{"formula": "Si-I", "case": "Pt(Si) defect, charge state +1, 1 unpaired electron", "xc": "HSE06 (partly with r²SCAN force constants) + T-matrix", "remark": "not checked against measurements; leaves out scattering by the defect's spin or reorientation; rough, as its electronic state depends on the k-points", "phonon frequency at the scattering resonance [THz]": 1.6}
{"formula": "a-InGaZnO (In:Ga:Zn = 3:1:2)", "case": "Zn atom (bonded to 4 O at 1.92 to 2.12 Å), quenched structure 7, no defects", "xc": "r²SCAN with semicore states", "remark": "such values missed their lab check; a learned potential made the glass", "⁶⁷Zn NMR quadrupolar coupling parameter C_Q [MHz]": -28.8}